First-principles data

Crystal & Case & Functional & Remark & Transition level above valence band of amorphous In2O3 (+4/+3) [eV] & Transition level above valence band of amorphous In2O3 (+3/+1) [eV] & Transition level above valence band of amorphous In2O3 (+3/0) [eV] \\
\hline
Cu replacing In, plus added H, near the interface of an amorphous HfO$_{2}$ layer on amorphous In$_{2}$O$_{3}$ & 3.2 Å into the amorphous In2O3 from interface 1 & HISS & one site in one model; includes a wider rearrangement of the stack; involves a charge at which the stack's own anions bond to each other; its depth differs with its charge; not checked against measurements & 1.16 & 1.81 & 1.70 \\